Simulation summary

| formula | symmetry | case | functional | remark | surface energy per unit area [J/m2] |
|---|---|---|---|---|---|
| ScTi₈O₆ | P3̄m1 | (0001) slab | r²SCAN | - | 1.31 |
| ZrTa₂C₂ | R3̄m | (0001) slab | r²SCAN | - | 3.01 |
| Fe₂Co₃Ga | P3̄m1 | (101̄2) slab | r²SCAN | - | 2.39 |
| Nb3RuPtB4 | Pmmn | (112) surface | PBEsol | - | 2.63 |
| Ca2GaNbO6 | P21/c | (010) surface | r²SCAN | - | 1.26 |
| Zr₂Si₃ | Pmmn | (110) slab | PBEsol | - | 1.80 |
| Ta₄FeSiB₂ | I4/mcm | (112) slab | r²SCAN | - | 3.24 |
| Ca₂₃PdSn₄O₃₂ | P2/m | (010) slab | r²SCAN | - | 0.78 |
| Zn₄Po₃Se | I4̄2m | (102) slab | r²SCAN | - | 0.26 |
| Ca₃SnO | R3̄m | (011̄8) slab | r²SCAN | - | 1.07 |
| MgSi₂O₅ | Pnna | (010) slab | r²SCAN | may be polar | 3.49 |
| Ti₄Ta₇WRe₃Al | Fm3̄m | (100) slab | PBEsol | - | 2.60 |
| ZrNbNi₆ | P6̄m2 | (101̄0) slab, spin polarization neglected | r²SCAN | - | 2.29 |
| Ba₃Ta₄O₁₂ | Im3̄m | (411) slab | r²SCAN | - | 1.23 |
| SrAl₂C₂ | P3̄m1 | (011̄1) slab | r²SCAN | - | 0.99 |
| Ca₃HfSnO₇ | Cc | (001) slab | r²SCAN | - | 1.38 |